crystal	symmetry	system	theory	remark	result
Ni3As2Se	P63/mmc	-	r2SCAN	-	bulk elastic modulus 139 GPa
calcium cobalt silicide CaCo2Si2	I4/mmm	-	PBEsol	-	bulk elastic modulus 124 GPa
Ni-Rh-Ir compound Ni2RhIr2	Immm	-	r2SCAN	the magnetic order is undecided	magnetic moment per atom 0.3 μB per atom
scandium titanium nitride Sc2TiN3	Immm	-	PBEsol	-	bulk elastic modulus 241 GPa
ordered Sr2Ge0.5Si0.5B2O7	P1	-	r2SCAN	-	electronic contribution to the dielectric constant 2.93; minimum optical phonon frequency at q = 0 97 1/cm; highest Γ-point phonon frequency including LO–TO splitting 1472 1/cm
Be3SiAs2Te2	P-4m2	-	r2SCAN	-	mass density 4.63 g cm⁻³; formation energy ΔEcp relative to the most competing phases 19 meV atom⁻¹; cohesive energy Ec 3.66 eV per atom
Lu3Au3Bi4	I-43d	-	r2SCAN+rVV10	-	mass density 13.15 g cm⁻³; formation energy ΔEcp relative to the most competing phases 78 meV atom⁻¹; cohesive energy Ec 4.15 eV per atom
Al3BS6	P63	-	r2SCAN, quasi-harmonic to first order	-	αV/3 at 300 K (r2SCAN) 6.1 ppm/°C; r2SCAN average linear TEC in the range 300–1000 K 7.1 ppm/°C; mode-averaged Grüneisen parameter at 300 K calculated with the r²SCAN functional 0.41; constant-volume thermal pressure coefficient at 300 K from the r2SCAN functional 0.58 MPa/K
Re-Os compound ReOs3	P63/mmc	(0001) face	r2SCAN	-	surface energy per unit area 3.2 J m⁻²
Au-Hg compound AuHg3	Pm-3m	-	r2SCAN	-	ΔHf 0.1 eV per atom
Ni-Cd-Zn-Al compound Ni3CdZn2Al12	P4/mmm	-	r2SCAN	-	magnetic moment per atom 0.0 μB per atom
Ag4NiCo2MnO8	P2/m	-	r2SCAN+U	-	ΔHf -1.0 eV per atom